The etch step (*O)3Si(OCH3) + HCl(g) → (*O)2SiCl(OCH3) + *OH (HCl breaking the Si-O back bond) on α-cristobalite SiO₂ cut along the (101) plane and hydroxylated to 4.9 Q³ Si–OH groups per nm² (1.63 nm² cell) was studied in transition-state theory on HSE06-D3(BJ)//r2SCAN+rVV10 with a ωB97M-V cluster correction (remark: r2SCAN+rVV10 missed its lab check on barriers), where its log₁₀[r(1 Torr, 25 °C)/s⁻¹] for reaction from the gas phase (r per free site) equals -20.1, its log₁₀[r(1 Torr, 250 °C)/s⁻¹] for reaction from the gas phase (r per free site) equals -10.5, its log₁₀[r(1 Torr, 600 °C)/s⁻¹] for reaction from the gas phase (r per free site) equals -5.3, its log10 of the rate constant in s⁻¹ for passage from the adsorbed state through the TS at 25 °C equals -15.9, its log10 of the rate constant in s⁻¹ for passage from the adsorbed state through the TS at 250 °C equals -3.7 and its log10 of the rate constant in s⁻¹ for passage from the adsorbed state through the TS at 600 °C equals 2.8.

sodium interstitial in amorphous Nb₂O₅ (charge +1, Fermi level at mid-gap, mean over cells' lowest sites) was studied in PBEsol on r2SCAN geometries (remark: not checked against measurements; a learned potential made the glass), where its insertion energy relative to bulk Na equals -3.20 eV and its dissolution energy with respect to a free Na atom equals -4.35 eV.

Within PBEsol ΔSCF on r2SCAN geometries, Hf on In's site next to a vacancy of Ga in InGaZnO4 [P2/m] (Ga and Zn ordered in rows, charge -2, on the In site with 6 O at 2.15 to 2.21 Å, atom: O with 1 Hf at 1.97 Å and 2 In at 2.12 to 2.15 Å, 2.0 Å from the defect) (remark: such values missed their lab check) is found to have an O 1s XPS chemical shift vs. the equivalent site in the defect-free crystal of -1.20 eV and an O 1s core-level binding energy shift relative to the average over O sites in the perfect crystal of -1.33 eV.

an O vacancy with added F near the interface of amorphous HfO2 on amorphous In3GaZn2O8 (2.9 Å into the amorphous In3GaZn2O8 from interface 1) was studied in r2SCAN meta-GGA (remark: one site in one model; shallow levels aren't counted), where its stable charge q between the valence and conduction band edges of a-In₃GaZn₂O₈ equals 1 e.

Within optB88-vdW//r2SCAN+rVV10, (cyclopentadienyl)tris(dimethylamido)hafnium adsorbed on a full inhibitor layer of methanethiol (bound by MeSH + OH* → CH3S* + H2O; 3.3 per nm²), less one molecule per cell, on amorphous HfO2 with 6.7 OH per nm² (1.19 nm² cell) (remark: not checked against measurements; one patch of a glass that a learned potential made) is found to have an adsorption energy of the intact molecule, negative when bound of -1.45 eV.

an isolated neutral Ni–Kr atom pair (lowest electronic state found, relative to the separate atoms) was studied in scalar-relativistic ωB97M-V (remark: not checked against measurements), where its interaction energy at a separation of 0.6 Å equals 904.2 eV, its interaction energy at a separation of 0.7 Å equals 529.4 eV, its interaction energy at a separation of 0.8 Å equals 300.1 eV, its interaction energy at a separation of 0.9 Å equals 174.2 eV, its interaction energy at a separation of 1 Å equals 105.2 eV and its interaction energy at a separation of 1.1 Å equals 65.41 eV.

a single Rh adatom on the Rh_0.75Sn_0.25 surface alloy on Rh(111) (alloyed in the top layer only) was studied in transition-state theory on r2SCAN+rVV10 with PBEsol's prefactor (remark: not checked against measurements; the slab's magnetism may be an artefact; the added element's arrangement is assumed), where its site-to-site jump frequency per path along the easiest direction at 25 °C equals 1.9e+07 s⁻¹, its site-to-site jump frequency per path along the easiest direction at 100 °C equals 1.9e+08 s⁻¹, its site-to-site jump frequency per path along the easiest direction at 250 °C equals 2.4e+09 s⁻¹ and its site-to-site jump frequency per path along the easiest direction at 400 °C equals 1e+10 s⁻¹.

a single Cu adatom on two layers of pseudomorphic Ru on Ir(111) was studied in transition-state theory on r2SCAN+rVV10 (remark: not checked against measurements; the program warned about an electronic state; the added element's arrangement is assumed), where its site-to-site jump frequency per path along the easiest direction at 25 °C equals 1.7e+10 s⁻¹ and its site-to-site jump frequency per path along the easiest direction at 100 °C equals 4.5e+10 s⁻¹.

An N atom (bonded to 2 C and Sn, and to Ru of the surface; one of 2 alike) of intact adsorbed Sn(NMe2)4 on (2×2)-O/Ru(0001) (0.25 ML, hcp hollow) (coverage 0.99 per nm²) was studied in r2SCAN ΔSCF on r2SCAN+rVV10 geometries (remark: not checked against measurements; at best metastable, as a reacted form is lower; a bond of the surface opens), where its N 1s BE shift vs. N bonded to 2 C and Sn in Sn(NMe2)4(g) (WF of adsorbate-free surface added) equals -0.87 eV, its N 1s initial-state CLS (vs. N bonded to 2 C and Sn in gas-phase TDMASn, adsorbate-free surface work function added) equals 1.77 eV and its final-state (screening) part of the N 1s shift (relative to N bonded to 2 C and Sn in gaseous Sn(NMe2)4, after adding the adsorbate-free surface's work function) equals -2.64 eV.

Within rev-vdW-DF2, the reaction Mo(Cp)* + H* → Mo* + CpH* on Si-terminated tetragonal MoSi2(112) (remark: the saddle is only one stage's, and another may be higher; a much lower path may exist; DFT didn't follow the whole path) is found to have a Mo–C distance in the transition state, breaking bond of 2.27 Å, a C···H distance in the TS geometry (bond making) of 1.58 Å, an imaginary frequency of the transition state (magnitude, rigid slab) of 1014 cm-1, a net Bader charge of the adsorbate at the transition state of -0.58 e and a ZPVE correction to the forward barrier height of -0.14 eV.

Within r2SCAN+rVV10, the reaction RuCp2 → C10H9Ru* + H* (by C-H scission, with the H going to the surface's N; RuCp2 = bis(cyclopentadienyl)ruthenium) at a full inhibitor layer of acetic acid (bound by AcOH → C2H3O2* + ½ H2; 5.6 per nm²) on bare TiN(100) (1.78 nm² cell) is found to have a reacting H-N distance at the transition state of 1.12 Å, a reacting C-H distance at the transition state of 2.12 Å and a reacting C-Ti distance at the transition state of 4.22 Å.

Trichloro(cyclopentadienyl)hafnium adsorbed on H/Si(100)-(2×1) at one H per dimer atom (1.18 nm² cell) was studied in r2SCAN+rVV10, where its change in surface dipole moment per simulation cell upon adsorption (positive when its positive end faces outward) equals 0.09 e Å, its vibrational zero-point term in the adsorption energy equals 0.01 eV and its ΔS_ads (harmonic, 250 °C, 1 bar) equals -184 J/(mol K).

O-site F (F_O) in theta-Al₂O₃ [C2/m, #12] (charge 0, spin 1/2, on the O site with 3 Al at a mean 1.79 Å, about Cs symmetry, nucleus: Al with 3 O at 1.75 to 1.81 Å and 1 F at 1.97 Å, with the most spin, mean of 2 alike) was studied in PBEsol on HSE06 geometries (remark: this charge is never the stable one; the isotropic part lacks core polarization), where its isotropic hyperfine parameter a for ²⁷Al equals 518 MHz and its axial hyperfine coupling constant b of ²⁷Al with A∥ = a + 2b equals 23.9 MHz.

Within r2SCAN+rVV10, a Pca2_1 ZrO₂ (100) slab in vacuum (5 cation layers) (polar axis c, bare) (remark: not checked against measurements; it may have no barrier to the lower form; only metastable; the k-mesh can miss a band edge) is found to have a bulk-referenced electron affinity (average of the two surfaces) of 3.38 eV.

the reaction AlH3I* + Cu* → AlH2I* + CuH* on Cu(111) was studied in harmonic transition-state theory on optB88-vdW//rev-vdW-DF2 (remark: the same calculation in rev-vdW-DF2 missed its lab check on barriers; a bond is so stretched that an adsorbate may be little more than its pieces), where its lg(kf/s⁻¹) at 200 °C, site-normalised, unit coverages equals 11.5, its lg(kf/s⁻¹) at 300 °C, site-normalised, unit coverages equals 11.8 and its lg(kf/s⁻¹) at 400 °C, site-normalised, unit coverages equals 12.0.

gaseous Si(CH2Ph)(OMe)3 (name: (benzyl)trimethoxysilane) was studied in binary-encounter-Bethe (BEB) theory on Hartree-Fock orbitals with an ωB97M-V threshold (remark: not checked against measurements), where its peak value of the total electron ionisation cross-section Q_ion equals 29.5 Å² and its incident electron energy at maximum ionization cross section equals 80 eV.